First-principles data

formula & symmetry & functional & calculated band gap [eV] \\
\hline
ordered Hg0.5Cd1.5Pb & R-3m, No. 166 & r²SCAN & 0.0 \\